1. amorphous SiO2 with 4.1 OH per nm², reaction (O)2SiH(NMe2)* + H2O → (O)2SiH(OH)* + HNMe2 (co-reactant's ligand exchange; following O-H* + SiH(NMe2)3 → O-SiH(NMe2)2* + HNMe2 and then O-H* + O-SiH(NMe2)2* → (O)2SiH(NMe2)* + HNMe2; the grafted Si is bonded to two O of the surface), 1.45 nm² cell: transition-state theory on r2SCAN+rVV10 (remark: this method missed its lab check on barriers; one patch of a glass that a learned potential made) log10 k for the surface reaction of the adsorbed reactant (k in s⁻¹, 300 °C) 6.5, log10 k for the surface reaction of the adsorbed reactant (k in s⁻¹, 400 °C) 7.3
2. β-Si3N4(0001) surface with 6.0 NH2/nm² and 6.0 NH/nm², reaction Si-N-H* + WF6 → Si-N-WF5* + HF (next cycle's ligand exchange; following N-H* + SiCl4 → N-SiCl3* + HCl and then N-SiCl3* + NH3 → N-SiCl2(NH2)* + HCl and then N-SiCl2(NH2)* + NH3 → N-SiCl(NH2)2* + HCl and then N-SiCl(NH2)2* + NH3 → N-Si(NH2)3* + HCl; the grafted Si is bonded to one NH of the surface), computational cell spanning 1.50 nm^2: transition-state theory on r2SCAN+rVV10 (remark: this method missed its lab check on barriers) log10 k for the surface reaction of the adsorbed reactant (k in s⁻¹, 400 °C) 5.4
3. clean Si(001)-(2×1) surface with rebonded SB step edges, reaction Ge2H6(g) → Ge2H5* + H* (dissociative adsorption) at the two atoms of the upper terrace's last dimer (bare Si and bare Si), 4.73 nm² simulation cell: transition-state theory on HSE06-D3(BJ)//r2SCAN+rVV10 (remark: r2SCAN+rVV10 missed its lab check on barriers; the steps were kept buckled, though a level form with spins is lower in some methods) log10 k (s⁻¹) for barrier crossing from the adsorbed state, 800 °C 9.7, log10 k (s⁻¹) for barrier crossing from the adsorbed state, 1000 °C 10.1
4. monoclinic HfO2(-111) with hydroxyl coverages of 2.3 OH/nm² (terminal) and 2.3 OH/nm² (bridging), reaction O-H* + V(NMe2)4 → O-V(NMe2)3* + HNMe2 (first ligand exchange), 1.31 nm² simulation cell: transition-state theory on r2SCAN+rVV10 (remark: this method missed its lab check on barriers; a lower path may exist) log10 k (s⁻¹) for barrier crossing from the adsorbed state, 100 °C 9.6, log10 k (s⁻¹) for barrier crossing from the adsorbed state, 200 °C 10.3, log10 k (s⁻¹) for barrier crossing from the adsorbed state, 300 °C 10.7, log10 k (s⁻¹) for barrier crossing from the adsorbed state, 400 °C 11.0